Computed values

crystal & symmetry & functional & result \\
\hline
Ni$_3$Fe$_2$ & No. 12 & r2SCAN & elongation of the equilibrium crystal habit 1.02; Wulff shape flatness 1.01; largest {hkl} Wulff area fraction 32 %; surface energy weighted by Wulff facet area fractions 2.32 J/m²; ΔE$_f$ (5 nm particle) 0.131 eV atom⁻¹; sphericity of the equilibrium crystal shape 0.94 \\
Li2BaMg3 & P6/mmm & r2SCAN+rVV10 & elongation of the equilibrium crystal habit 1.02; Wulff shape flatness 1; largest {hkl} Wulff area fraction 27 %; surface energy weighted by Wulff facet area fractions 0.62 J/m²; ΔE$_f$ (5 nm particle) 0.102 eV atom⁻¹; sphericity of the equilibrium crystal shape 0.97 \\
Mn$_2$SrF$_6$ & No. 162 & r2SCAN+U & elongation of the equilibrium crystal habit 1; Wulff shape flatness 1.12; surface energy weighted by Wulff facet area fractions 0.50 J/m²; ΔE$_f$ (5 nm particle) -3.287 eV atom⁻¹; sphericity of the equilibrium crystal shape 0.917 \\
YTh3 & C2/m & r2SCAN & elongation of the equilibrium crystal habit 1; Wulff shape flatness 1.01; surface energy weighted by Wulff facet area fractions 1.07 J/m²; ΔE$_f$ (5 nm particle) 0.325 eV atom⁻¹; sphericity of the equilibrium crystal shape 0.92 \\
Cu$_{11}$Y$_3$ & No. 71 & r2SCAN+rVV10 & elongation of the equilibrium crystal habit 1.06; Wulff shape flatness 1.005; largest {hkl} Wulff area fraction 37 %; surface energy weighted by Wulff facet area fractions 1.60 J/m²; ΔE$_f$ (5 nm particle) 0.019 eV atom⁻¹; sphericity of the equilibrium crystal shape 0.96 \\
HfZr3O8 & I-42m & r2SCAN & elongation of the equilibrium crystal habit 1; Wulff shape flatness 1.19; surface energy weighted by Wulff facet area fractions 1.36 J/m²; ΔE$_f$ (5 nm particle) -3.599 eV atom⁻¹; sphericity of the equilibrium crystal shape 0.92; relative area of the {001} form in the equilibrium morphology 0.1 % \\
La9Ni5O19 & Fmm2 & r2SCAN & elongation of the equilibrium crystal habit 1.11; surface energy weighted by Wulff facet area fractions 1.056 J/m² \\
Hg$_3$Na$_5$Cs & No. 63 & r2SCAN & elongation of the equilibrium crystal habit 1.02; Wulff shape flatness 1.02; ΔE$_f$ (5 nm particle) -0.085 eV atom⁻¹ \\
rock salt calcium sulfide & No. 225 & r2SCAN+rVV10 & elongation of the equilibrium crystal habit 1; Wulff shape flatness 1; largest {hkl} Wulff area fraction 100 %; surface energy weighted by Wulff facet area fractions 0.632 J/m²; ΔE$_f$ (5 nm particle) -2.351 eV atom⁻¹; sphericity of the equilibrium crystal shape 0.81 \\
InBiTe & No. 62 & r2SCAN+rVV10 & elongation of the equilibrium crystal habit 1.06; Wulff shape flatness 1.359; largest {hkl} Wulff area fraction 46 %; surface energy weighted by Wulff facet area fractions 0.48 J/m²; ΔE$_f$ (5 nm particle) -0.167 eV atom⁻¹; sphericity of the equilibrium crystal shape 0.91 \\
CsCl-type ruthenium monosilicide & No. 221 & r2SCAN & elongation of the equilibrium crystal habit 1; Wulff shape flatness 1; surface energy weighted by Wulff facet area fractions 1.709 J/m²; ΔE$_f$ (5 nm particle) -0.479 eV atom⁻¹; sphericity of the equilibrium crystal shape 0.93 \\
ordered Cd$_{0.25}$Zn$_{0.75}$Se & No. 215 & r2SCAN+rVV10 & elongation of the equilibrium crystal habit 1; Wulff shape flatness 1; largest {hkl} Wulff area fraction 96 %; surface energy weighted by Wulff facet area fractions 0.521 J/m²; ΔE$_f$ (5 nm particle) -0.686 eV atom⁻¹; sphericity of the equilibrium crystal shape 0.92 \\
ruarsite (RuAsS) & No. 14 & r2SCAN+rVV10 & elongation of the equilibrium crystal habit 1.03; Wulff shape flatness 1.27; largest {hkl} Wulff area fraction 32 %; surface energy weighted by Wulff facet area fractions 1.53 J/m²; ΔE$_f$ (5 nm particle) -0.417 eV atom⁻¹; sphericity of the equilibrium crystal shape 0.90 \\
Sn$_3$O$_4$ (tritin tetroxide) & No. 14 & r2SCAN & elongation of the equilibrium crystal habit 1.33; Wulff shape flatness 6.62; largest {hkl} Wulff area fraction 79 %; ΔE$_f$ (5 nm particle) -1.539 eV atom⁻¹ \\
Nb$_2$LaGe$_2$ & No. 139 & r2SCAN & elongation of the equilibrium crystal habit 1; Wulff shape flatness 1.24; surface energy weighted by Wulff facet area fractions 1.606 J/m²; ΔE$_f$ (5 nm particle) -0.412 eV atom⁻¹; sphericity of the equilibrium crystal shape 0.94 \\
AlY$_3$N$_2$ & No. 194 & r2SCAN & elongation of the equilibrium crystal habit 1.41; Wulff shape flatness 1; largest {hkl} Wulff area fraction 51 %; surface energy weighted by Wulff facet area fractions 1.241 J/m²; ΔE$_f$ (5 nm particle) -1.174 eV atom⁻¹; sphericity of the equilibrium crystal shape 0.93 \\
Ti$_4$ScN$_5$ & No. 71 & r2SCAN & elongation of the equilibrium crystal habit 1; Wulff shape flatness 1.01; surface energy weighted by Wulff facet area fractions 1.456 J/m²; ΔE$_f$ (5 nm particle) -1.846 eV atom⁻¹; sphericity of the equilibrium crystal shape 0.81 \\
orthorhombic yttrium chromite & - & r2SCAN & elongation of the equilibrium crystal habit 1.01; Wulff shape flatness 1.04; surface energy weighted by Wulff facet area fractions 1.74 J/m²; ΔE$_f$ (5 nm particle) -3.056 eV atom⁻¹ \\
Nb3Rh7 & C2/m & r2SCAN & elongation of the equilibrium crystal habit 1.02; Wulff shape flatness 1.04; largest {hkl} Wulff area fraction 24 %; surface energy weighted by Wulff facet area fractions 2.507 J/m²; ΔE$_f$ (5 nm particle) -0.249 eV atom⁻¹; sphericity of the equilibrium crystal shape 0.95 \\
natisite-type lithium vanadyl silicate & - & r2SCAN & elongation of the equilibrium crystal habit 1; Wulff shape flatness 1.85; surface energy weighted by Wulff facet area fractions 0.99 J/m²; ΔE$_f$ (5 nm particle) -2.638 eV atom⁻¹; sphericity of the equilibrium crystal shape 0.83 \\